ScTaO4 (space group P-4m2) by DFT (PBE) => lowest zone-center optical phonon frequency (negative if imaginary) -137.7 cm⁻¹
In4Sb3P (space group P-43m) by r2SCAN meta-GGA => lowest zone-center optical phonon frequency (negative if imaginary) 45.03 cm⁻¹